The (010) surface plane of palladium phosphide (Pd2P) (space group Cmc21) (t_film = 8.3 Å) was studied in BEEF-vdW (remark: doubtful), where its DOS within ~0.2 eV of E_F equals 0.445 states/eV per atom.

Within BEEF-vdW, the (10-10) surface plane of strontium gold silicide (SrAu6Si) (space group R-3m) (t_film = 9.7 Å) (remark: doubtful) is found to have a DOS within ~0.2 eV of E_F of 0.355 states/eV per atom.

Within r²SCAN, Ca5Pd4Au (space group P4/mmm) (remark: doubtful) is found to have a DOS within ~0.2 eV of E_F of 0.314 states/eV per atom.

Ti4Rh5Al intermetallic (space group P4/mmm) was studied in BEEF-vdW, where its DOS within ~0.2 eV of E_F equals 0.998 states/eV per atom.

Mn2Zr2CGe2 (100) (space group I4/mmm) (t_film = 3.8 Å) was studied in r²SCAN, where its DOS within ~0.2 eV of E_F equals 0.635 states/eV per atom, its spin polarization near the Fermi level equals -3.29 % and its highest spin magnetic moment among all atomic sites equals 4.143 μB.

Within mBEEF, the (100) surface plane of HfPtNiZn intermetallic (space group I-4m2) (t_film = 9.9 Å) is found to have a DOS within ~0.2 eV of E_F of 0.632 states/eV per atom.

The (10-10) surface plane of AuCuSn2 intermetallic (space group P-3m1) (t_film = 11.0 Å) was studied in HSE06, where its DOS within ~0.2 eV of E_F equals 0.373 states/eV per atom.

Within SOGGA, the (110) surface plane of CaMg5La4 intermetallic (space group P4/mmm) (t_film = 11.1 Å) (remark: doubtful) is found to have a DOS within ~0.2 eV of E_F of 1.068 states/eV per atom.